First-principles data

compound; symmetry; theory; lowest zone-centre optic mode frequency (negative when imaginary) [cm⁻¹]
W3Ge4Si2; #21; PET-MAD-S 1.6 (machine-learned potential); 121.6